DFT results

According to DFT (r2SCAN), Sc8Ni2In [#12] has an average volume of scandium atoms by Bader partitioning of 17.5 Å³, an average volume of nickel atoms by Bader partitioning of 29.3 Å³ and an average volume of indium atoms by Bader partitioning of 39.0 Å³. At the DFT (r2SCAN) level, Zr2TiNi2Pd2As4 [Pm] shows an average volume of zirconium atoms by Bader partitioning of 13.7 Å³, an average volume of titanium atoms by Bader partitioning of 10.6 Å³, an average volume of nickel atoms by Bader partitioning of 13.5 Å³, an average volume of palladium atoms by Bader partitioning of 17.7 Å³ and an average volume of arsenic atoms by Bader partitioning of 20.7 Å³. At the r2SCAN+rVV10 level, C18H32O22Y2 [P-1] shows an average volume of yttrium atoms by Bader partitioning of 12.0 Å³, an average volume of hydrogen atoms by Bader partitioning of 3.4 Å³, an average volume of carbon atoms by Bader partitioning of 9.8 Å³ and an average volume of oxygen atoms by Bader partitioning of 16.9 Å³. According to DFT (r2SCAN), LaPd2GeSi [#107] has an average volume of lanthanum atoms by Bader partitioning of 21.1 Å³, an average volume of palladium atoms by Bader partitioning of 19.3 Å³, an average volume of germanium atoms by Bader partitioning of 18.8 Å³ and an average volume of silicon atoms by Bader partitioning of 15.9 Å³. According to DFT (r2SCAN), PbFCl-type BaHCl has an average volume of barium atoms by Bader partitioning of 26.2 Å³, an average volume of hydrogen atoms by Bader partitioning of 12.1 Å³ and an average volume of chlorine atoms by Bader partitioning of 31.7 Å³. At the DFT (r2SCAN) level, BaGa2O4 [P6322] shows an average volume of barium atoms by Bader partitioning of 26.2 Å³, an average volume of gallium atoms by Bader partitioning of 9.0 Å³ and an average volume of oxygen atoms by Bader partitioning of 16.4 Å³. At the r2SCAN+rVV10 level, C12H10I3N2Sb [#2] shows an average volume of nitrogen atoms by Bader partitioning of 14.4 Å³, an average volume of hydrogen atoms by Bader partitioning of 6.3 Å³, an average volume of carbon atoms by Bader partitioning of 11.0 Å³, an average volume of antimony atoms by Bader partitioning of 22.3 Å³ and an average volume of iodine atoms by Bader partitioning of 50.1 Å³. At the r2SCAN+rVV10 level, WMo2Se2S4 [#187] shows an average volume of tungsten atoms by Bader partitioning of 13.8 Å³, an average volume of molybdenum atoms by Bader partitioning of 12.6 Å³, an average volume of selenium atoms by Bader partitioning of 22.8 Å³ and an average volume of sulfur atoms by Bader partitioning of 22.7 Å³. At the DFT (r2SCAN) level, In7Ga2 [#162] shows an average volume of indium atoms by Bader partitioning of 26.7 Å³ and an average volume of gallium atoms by Bader partitioning of 23.1 Å³. At the DFT (r2SCAN) level, Y2MoO3(SeO3)3 [#2] shows an average volume of yttrium atoms by Bader partitioning of 12.2 Å³, an average volume of molybdenum atoms by Bader partitioning of 9.2 Å³, an average volume of selenium atoms by Bader partitioning of 13.3 Å³ and an average volume of oxygen atoms by Bader partitioning of 13.6 Å³. At the DFT (r2SCAN) level, LaY3Co2 [#12] shows an average volume of lanthanum atoms by Bader partitioning of 29.9 Å³, an average volume of yttrium atoms by Bader partitioning of 27.1 Å³ and an average volume of cobalt atoms by Bader partitioning of 23.9 Å³. At the DFT (r2SCAN) level, Pt3Sn4 [#166] shows an average volume of platinum atoms by Bader partitioning of 23.2 Å³ and an average volume of tin atoms by Bader partitioning of 19.8 Å³. At the DFT (r2SCAN) level, BaPt2P2 [#129] shows an average volume of barium atoms by Bader partitioning of 24.6 Å³, an average volume of platinum atoms by Bader partitioning of 21.6 Å³ and an average volume of phosphorus atoms by Bader partitioning of 17.8 Å³. According to DFT (r2SCAN), Ni12Zn3Al [#123] has an average volume of nickel atoms by Bader partitioning of 11.7 Å³, an average volume of zinc atoms by Bader partitioning of 10.4 Å³ and an average volume of aluminum atoms by Bader partitioning of 4.9 Å³. At the DFT (r2SCAN) level, FeRh8Pt2 [#12] shows an average volume of iron atoms by Bader partitioning of 9.8 Å³, an average volume of rhodium atoms by Bader partitioning of 14.0 Å³ and an average volume of platinum atoms by Bader partitioning of 15.7 Å³. At the DFT (r2SCAN) level, Ti5Nb2Pt [#139] shows an average volume of titanium atoms by Bader partitioning of 12.5 Å³, an average volume of niobium atoms by Bader partitioning of 21.7 Å³ and an average volume of platinum atoms by Bader partitioning of 27.2 Å³. At the r2SCAN+rVV10 level, NpB2O6 [#5] shows an average volume of neptunium atoms by Bader partitioning of 14.4 Å³, an average volume of boron atoms by Bader partitioning of 1.5 Å³ and an average volume of oxygen atoms by Bader partitioning of 15.7 Å³. According to DFT (r2SCAN), Fe6CoGe [#123] has an average volume of iron atoms by Bader partitioning of 11.4 Å³, an average volume of cobalt atoms by Bader partitioning of 11.8 Å³ and an average volume of germanium atoms by Bader partitioning of 15.0 Å³. At the r2SCAN+rVV10 level, Sr3OTe2 [#15] shows an average volume of strontium atoms by Bader partitioning of 20.3 Å³, an average volume of oxygen atoms by Bader partitioning of 19.2 Å³ and an average volume of tellurium atoms by Bader partitioning of 54.5 Å³. According to DFT (r2SCAN), La5IrSi2 [#62] has an average volume of lanthanum atoms by Bader partitioning of 25.4 Å³, an average volume of iridium atoms by Bader partitioning of 33.9 Å³ and an average volume of silicon atoms by Bader partitioning of 35.5 Å³. At the DFT (r2SCAN) level, La6IrPt2N [P21/c] shows an average volume of lanthanum atoms by Bader partitioning of 25.1 Å³, an average volume of iridium atoms by Bader partitioning of 31.7 Å³, an average volume of platinum atoms by Bader partitioning of 36.3 Å³ and an average volume of nitrogen atoms by Bader partitioning of 16.4 Å³. According to DFT (r2SCAN), Ca7CoN6 [#60] has an average volume of calcium atoms by Bader partitioning of 13.1 Å³, an average volume of cobalt atoms by Bader partitioning of 9.6 Å³ and an average volume of nitrogen atoms by Bader partitioning of 19.0 Å³. According to DFT (r2SCAN), Y4TlIn3 [#123] has an average volume of yttrium atoms by Bader partitioning of 18.6 Å³, an average volume of thallium atoms by Bader partitioning of 35.1 Å³ and an average volume of indium atoms by Bader partitioning of 34.5 Å³. At the DFT (r2SCAN) level, Ba6Ag5Ge [#71] shows an average volume of barium atoms by Bader partitioning of 29.8 Å³, an average volume of silver atoms by Bader partitioning of 37.2 Å³ and an average volume of germanium atoms by Bader partitioning of 40.7 Å³.